Simulation summary

Formula & System & Functional & Bader charge on Ga [e] & Combined Bader charge of the ligands [e] & Outward displacement of the Ga atom [Å] & Length of the shortest bond between Ga and a surface atom [Å] & Remaining surface coordination of the Ga atom, ligands excluded \\
\hline
GaF3(01-12) at its fivefold site & top Ga atom (originally bonded to 5 F) carrying 1 DME (DME = 1,2-dimethoxyethane), 2.01 nm² cell & r²SCAN+rVV10 & 2.23 & 0.23 & 0.26 & 1.87 & 5 \\